{"compound": "Co2HfSi2", "space_group": "I4/mmm", "system": "+2% biaxial strain in the (110) plane", "method": "HISS", "lowest q = 0 optical phonon frequency ν_opt (minus sign if imaginary) [cm-1]": 127.5}
{"compound": "Ga2AsPSe6Te2", "space_group": "P1", "method": "HLE17", "remark": "doubtful", "CBM effective mass [m_e]": 0.40}